{"formula": "SnInAsSe", "sg": "No. 156", "xc": "r2SCAN+rVV10 with independent particles and HSE06's gap, where absorption reaches 1 per μm", "remark": "by direct transitions alone, 0.16 eV above the indirect gap", "photon energy at which the absorption coefficient reaches 1 μm⁻¹ [eV]": 0.63}
{"formula": "GaBeBO₄", "sg": "No. 146", "xc": "r2SCAN, from the elastic constants", "vL (polycrystal) [km/s]": 9.00, "polycrystalline shear wave velocity vs [km/s]": 4.83, "elastic Debye temperature [K]": 771}
{"formula": "Co₂CaO₄", "sg": "No. 10", "case": "(001) facet, no spin", "xc": "r2SCAN+rVV10", "surface energy σ [J m-2]": 1.4}
{"formula": "IrZr₆Sc₂", "sg": "No. 148", "xc": "DFT (r2SCAN)", "formation energy per atom [eV/atom]": -0.2}
{"formula": "BC₂As", "sg": "No. 122", "xc": "DFT (r2SCAN)", "B0 [GPa]": 242}
{"formula": "WTaNaKO₆", "sg": "No. 160", "xc": "DFT (PBEsol)", "square-wire resistivity ρ (w = 8 nm, T = 300 K) [μΩ·cm]": 37.5}
{"formula": "Sn₁₇Ge₂", "sg": "No. 1", "case": "no spin", "xc": "DFT (r2SCAN)", "calculated Eg (direct) [eV]": 0.59}
{"formula": "MgIn", "sg": "P4/mmm", "case": "(110) surface", "xc": "DFT (r2SCAN)", "workfunction [eV]": 4.0}